Formula; Space group; Method; Density of states at the Fermi energy [per eV per atom]
Y2CoP; P21/m; DFT-r2SCAN; 0.34
trigonal ordered Ba₀.₅Ca₀.₅AgAu; No. 164; DFT-r2SCAN; 0.30
tetragonal AuHfNTi₂; No. 123; DFT-r2SCAN; 0.45
Ti3Co2; P4/mmm; DFT-r2SCAN; 0.71
orthorhombic Ca₄PtSn₃; No. 25; DFT-r2SCAN; 0.56
orthorhombic Cu₂PtSr; No. 59; DFT-r2SCAN; 0.32
hexagonal BIr₃Mg₃Zn₂; No. 189; DFT-r2SCAN; 0.17
La6Si11; P21/c; DFT-r2SCAN; 0.38